r²SCAN+rVV10 predicts that UNaK2Te4 (space group No. 10) has a formation energy of -1.09 eV per atom.
r²SCAN+U predicts that CrV5P6O24 (space group No. 1) has a formation energy of -2.50 eV per atom.